First-principles data

At the DFT-r2SCAN level, GdPd6Bi (space group No. 123) shows a calculated electronic band gap of 0.0 eV. According to PBEsol+U+V (U and V by linear response), CoF3 (space group Cmmm) (element: Co) has a maximum local magnetic moment (PBEsol+U+V) of 3.06 Bohr magnetons.